We ran HSE12s on the (101) tetragonal Ir2RuW3 surface (P4/mmm) (10.7 Å thick film) and found that its work function Φ is 4.58 eV.
When a Cs(Ba) center in tetragonal Sn3CuPd4Ba2 (P-4m2) (1 out of 8) is calculated with HSE06, the mean density of states in a window of roughly ±0.4 eV centred on E_F is 0.465 states/eV per atom.
We ran HSE06 on a (110)-oriented film of Al3Zr2 (around 9 Å thick, {210} surface in the parent cubic setting, substitutional Ga on the outermost Al sites) and found that its theoretical band-gap energy is 0.00 eV.
We ran PBEsol0 on tetragonal Ga3AgAs2Se2 (P-4m2) and found that its theoretical widest band gap in the vicinity of the Fermi level is 1.502 eV and its theoretical HOMO-LUMO gap is 1.502 eV.
When a Ga(As)^{×} center in orthorhombic AlGa3P2As2 (Cmm2) (supercell size: 32 atoms) is calculated with HISS (remark: doubtful: the moment doesn't fit the electron count, so bands are partly filled on this k-mesh), the theoretical widest band gap in the vicinity of the Fermi level is 0.608 eV, the theoretical HOMO-LUMO gap is 0.000 eV, the M_tot per cell is 0.744 μ_B and the maximum site-projected spin moment is 0.118 μ_B.
When the (010) monoclinic Al2In3PSb4 surface (Cm) (4.4 Å thick film) is calculated with PBEsol, the surface energy is 0.43 J/m².
We ran HSE06 on the (001) monoclinic InRhLa4 surface (C2/c) (8.4 Å thick film) and found that its theoretical band-gap energy is 0.00 eV.
When a Ga(Zn) center in ZnSiO3 ilmenite (1 out of 8) is calculated with r2SCAN, the energy of substitution is 2.11 eV.